First-principles data

Q: What does GGA-PBEsol give for chromium molybdenum boride (CrMoB2) (space group No. 119)?
A: The density of states within about 0.2 eV of the Fermi energy is 0.543 states/eV per atom.

Q: What does r²SCAN give for HfNbC2 (space group R-3m)?
A: The density of states within about 0.2 eV of the Fermi energy is 0.251 states/eV per atom.

Q: What does GGA-PBEsol give for δ′-NbN (+2% uniaxial strain along [0001])?
A: The density of states within about 0.2 eV of the Fermi energy is 0.195 states/eV per atom, the avg. Fermi velocity v_F is 4.378 10⁵ m/s, the total energy per atom referenced to zero strain is 7.196 meV atom⁻¹ and the tension-positive uniaxial stress is 11.28 GPa.

Task: estimate the vdW-DF-cx result for intermetallic CoPtNi (space group No. 44) (+1.5% uniaxial strain along [100]).
Answer: density of states within about 0.2 eV of the Fermi energy 0.976 states/eV per atom, avg. Fermi velocity v_F 3.148 10⁵ m/s, degree of spin polarisation around E_F -62.31 % and largest on-site spin moment 1.802 μB

Q: What does optB88-vdW give for Hg2PF (space group No. 160)?
A: The density of states within about 0.2 eV of the Fermi energy is 0.217 states/eV per atom and the avg. Fermi velocity v_F is 5.319 10⁵ m/s.

Task: estimate the GGA-PBEsol result for Re (space group P63/mmc) (+1% uniaxial strain along [0001]).
Answer: density of states within about 0.2 eV of the Fermi energy 0.691 states/eV per atom, avg. Fermi velocity v_F 5.565 10⁵ m/s, total energy per atom referenced to zero strain 2.605 meV atom⁻¹ and tension-positive uniaxial stress 5.923 GPa

Q: What does LDA give for GaAlAsBi (space group No. 160) (+1% biaxial strain in the (11-20) plane)?
A: The density of states within about 0.2 eV of the Fermi energy is 0.069 states/eV per atom, the total energy per atom referenced to zero strain is 1.929 meV atom⁻¹ and the average in-plane normal stress (+ tensile, − compressive) is 1.102 GPa.

Q: What does r²SCAN give for zinc-blende SnGe (remark: doubtful)?
A: The density of states within about 0.2 eV of the Fermi energy is 0.025 states/eV per atom.

Q: What does GGA-PBE give for sodium sulfide (NaS) (space group No. 221)?
A: The density of states within about 0.2 eV of the Fermi energy is 0.891 states/eV per atom and the avg. Fermi velocity v_F is 4.994 10⁵ m/s.

Task: estimate the GGA-PBE result for intermetallic LuPtGa2 (space group No. 123).
Answer: density of states within about 0.2 eV of the Fermi energy 0.479 states/eV per atom and avg. Fermi velocity v_F 7.294 10⁵ m/s

Q: What does TPSS give for PtAg (space group P-6m2)?
A: The density of states within about 0.2 eV of the Fermi energy is 0.385 states/eV per atom and the avg. Fermi velocity v_F is 8.836 10⁵ m/s.

Task: estimate the optB88-vdW result for La2CdSiO6 (space group No. 123) (remark: doubtful).
Answer: density of states within about 0.2 eV of the Fermi energy 0.092 states/eV per atom

Task: estimate the GGA-PBEsol result for platinum palladium silicide (PtPdSi2) (space group No. 26).
Answer: density of states within about 0.2 eV of the Fermi energy 0.239 states/eV per atom

Q: What does r²SCAN give for tantalum carbide (TaC) (space group No. 194) (started as wurtzite)?
A: The density of states within about 0.2 eV of the Fermi energy is 0.414 states/eV per atom and the energy difference ΔE vs. the rock salt (B1) structure is 138.6 meV atom⁻¹.

Q: What does rev-vdW-DF2 give for WHfS2Te2 (space group No. 187)?
A: The density of states within about 0.2 eV of the Fermi energy is 0.481 states/eV per atom.

Task: estimate the LDA result for indium niobium oxide (InNbO2) (space group No. 166).
Answer: density of states within about 0.2 eV of the Fermi energy 0.495 states/eV per atom and avg. Fermi velocity v_F 5.092 10⁵ m/s

Task: estimate the GGA-PBE result for intermetallic AgCuAl2 (space group No. 160).
Answer: density of states within about 0.2 eV of the Fermi energy 0.296 states/eV per atom, unscreened plasma energy averaged over polarisation directions 7.393 eV, basal-plane Drude plasma energy ħω_p 7.515 eV, Drude plasma energy ħω_p along the c axis 7.143 eV, (ρλ)_avg over directions 9.671 10⁻¹⁶ Ω m² and ρλ figure of merit for basal-plane transport 9.374 10⁻¹⁶ Ω m²

Q: What does PBE+D3(BJ) give for InGaNAs (space group No. 160) (+3% uniaxial strain along [11-20])?
A: The density of states within about 0.2 eV of the Fermi energy is 0.284 states/eV per atom.

Task: estimate the GGA-PBEsol result for intermetallic Ni5Ga3 (space group No. 65).
Answer: density of states within about 0.2 eV of the Fermi energy 0.470 states/eV per atom

Task: estimate the PW91 result for Hf3ZrN2 (space group Amm2) (at 15 GPa).
Answer: density of states within about 0.2 eV of the Fermi energy 0.435 states/eV per atom

Task: estimate the WC result for B2 RuAl (space group No. 221).
Answer: density of states within about 0.2 eV of the Fermi energy 0.810 states/eV per atom, avg. Fermi velocity v_F 5.485 10⁵ m/s, unscreened plasma energy averaged over polarisation directions 7.700 eV and (ρλ)_avg over directions 5.622 10⁻¹⁶ Ω m²

Task: estimate the LDA result for intermetallic BaPd5 (space group No. 191) (+6.75% shear strain between [11-20] and [1-100]).
Answer: density of states within about 0.2 eV of the Fermi energy 0.878 states/eV per atom, total energy per atom referenced to zero strain 10.61 meV atom⁻¹ and stress in shear 2.821 GPa

Task: estimate the PBE+D2 result for niobium molybdenum sulfide (NbMoS4) (space group No. 187) (+0.75% uniaxial strain along [11-20]).
Answer: density of states within about 0.2 eV of the Fermi energy 0.432 states/eV per atom

Task: estimate the LDA (VWN) result for FePtNi6 (space group Pmm2).
Answer: density of states within about 0.2 eV of the Fermi energy 1.331 states/eV per atom, degree of spin polarisation around E_F -70.85 % and largest on-site spin moment 2.891 μB

Task: estimate the LDA result for 1T-TaSe2 (space group P-3m1) (-0.75% biaxial strain in the (0001) plane).
Answer: density of states within about 0.2 eV of the Fermi energy 0.457 states/eV per atom, avg. Fermi velocity v_F 6.241 10⁵ m/s, total energy per atom referenced to zero strain 1.366 meV atom⁻¹ and average in-plane normal stress (+ tensile, − compressive) -1.347 GPa

Q: What does GGA-PBEsol give for PbSiGe2 (space group No. 115)?
A: The density of states within about 0.2 eV of the Fermi energy is 0.099 states/eV per atom.

Task: estimate the LDA result for PdFeTe2Se2 (space group P2/m).
Answer: density of states within about 0.2 eV of the Fermi energy 0.723 states/eV per atom, degree of spin polarisation around E_F -49.56 % and largest on-site spin moment 1.073 μB

Q: What does GGA-PBEsol give for Pb5C4Ge (space group R3m)?
A: The density of states within about 0.2 eV of the Fermi energy is 0.180 states/eV per atom.

Task: estimate the r2SCAN+rVV10 result for tantalum niobium phosphide (TaNbP2) (space group No. 8).
Answer: density of states within about 0.2 eV of the Fermi energy 0.160 states/eV per atom

Q: What does rev-vdW-DF2 give for ZnSiN2 (space group P-6m2)?
A: The density of states within about 0.2 eV of the Fermi energy is 0.285 states/eV per atom and the avg. Fermi velocity v_F is 4.826 10⁵ m/s.

Q: What does GGA-PBE give for intermetallic CoFe (space group No. 166) (started as CuPt type)?
A: The density of states within about 0.2 eV of the Fermi energy is 1.090 states/eV per atom, the avg. Fermi velocity v_F is 2.888 10⁵ m/s, the degree of spin polarisation around E_F is -63.95 %, the largest on-site spin moment is 2.488 μB and the ΔE relative to R-3m is -7.58 meV atom⁻¹.
Experiment gives CoFe (Pm-3m) an ordered moment of 2.8 μB (for Fe, ordered alloy, approximate, neutron diffraction and magnetization).

Q: What does r2SCAN+rVV10 give for niobium molybdenum nitride (NbMoN2) (space group No. 187)?
A: The density of states within about 0.2 eV of the Fermi energy is 0.436 states/eV per atom and the avg. Fermi velocity v_F is 4.952 10⁵ m/s.